CH$_{3}$OH(ads) → CH$_{2}$OH(ads) + H(ads) on the Ru(10$\bar{1}$1) surface | RPBE//rev-vdW-DF2 (remark: not checked against measurements) | ΔE$_{rxn}$ (species adsorbed separately) -0.10 eV